Q: What does PBEsol give for LiBa2AgAs2 [P-6m2, #187]?
A: The bulk elastic modulus is 46 GPa.

Task: estimate the MACE-MPA-0 (machine-learned potential) result for LiTaPt2 [P4/mmm].
Answer: bulk elastic modulus 121 GPa

As measured, Fe (Im-3m) has a bulk modulus of 168 GPa (293 K).
Q: What does HSE06 give for A15 Fe?
A: The bulk elastic modulus is 146 GPa.

Q: What does MACE-MPA-0 (machine-learned potential) give for Li2RuO3 [C2/c, #15] (ordered, space group C2, 56% unlike pairs)?
A: The bulk elastic modulus is 96 GPa.

Task: estimate the PET-OMat-S (machine-learned potential) result for Ru2MoNiAl4 [P4mm, #99].
Answer: bulk elastic modulus 176 GPa

Q: What does PBEsol give for HfZrIr2Co2Cd2 [P-4m2, #115]?
A: The bulk elastic modulus is 191 GPa.

Q: What does SevenNet-l3i5 (machine-learned potential) give for Ru3PdGa4 [R-3m]?
A: The bulk elastic modulus is 177 GPa.

Task: estimate the r2SCAN+D3(BJ) result for LuOI [P4/nmm, #129] (with the lattice vectors of NpOI).
Answer: bulk elastic modulus 20 GPa

Task: estimate the Stillinger-Weber (force field) result for Hg2Zn3S2Se3 [Imm2].
Answer: bulk elastic modulus 66 GPa

Q: What does PBEsol give for RhPt5Ru4 [P4/mmm]?
A: The bulk elastic modulus is 313 GPa.

Q: What does SevenNet-l3i5 (machine-learned potential) give for Nb3CrN3 [Immm, #71]?
A: The bulk elastic modulus is 254 GPa.

Task: estimate the r2SCAN result for Sc2SbTe [R-3m, #166].
Answer: bulk elastic modulus 67 GPa

Task: estimate the r2SCAN result for PtPdTe3Se [P3m1, #156].
Answer: bulk elastic modulus 49 GPa

Task: estimate the PET-OMat-S (machine-learned potential) result for CaZrSeO6 [P312, #149] (with the lattice vectors of CaZrTeO6).
Answer: bulk elastic modulus 70 GPa

Task: estimate the PET-OMAD-S (machine-learned potential) result for LiAu2Al [Fm-3m].
Answer: bulk elastic modulus 103 GPa

Task: estimate the HSE06 result for Mg2CoAl [P63/mmc, #194].
Answer: bulk elastic modulus 79 GPa